Computed values

DFT (r2SCAN) gives MgTcH$_{8}$ (P-1, No. 2) a cell volume per atom of 7.9 A^3/atom.
DFT (r2SCAN) gives KCrPO$_{4}$ (Pmn2$_{1}$, No. 31) a cell volume per atom of 15.1 A^3/atom.
DFT (PBE) predicts that aluminium arsenite (AlAsO$_{3}$) (R-3, No. 148) has a cell volume per atom of 15.1 A^3/atom.
DFT (r2SCAN) predicts that Er3NiSi5 (P-62m) has a cell volume per atom of 17.2 A^3/atom.
r²SCAN+rVV10 predicts that KVCl$_{3}$ (P6$_{3}$/mmc, No. 194) has a cell volume per atom of 24.0 A^3/atom.
DFT (r2SCAN) gives Sr(N3)2 (I4/mmm) a cell volume per atom of 15.8 A^3/atom.
DFT (r2SCAN) predicts that DyTiO$_{3}$Cl (C2/m, No. 12) has a cell volume per atom of 14.9 A^3/atom.
r²SCAN+rVV10 gives RhSBr$_{5}$ (P-1, No. 2) a cell volume per atom of 28.8 A^3/atom.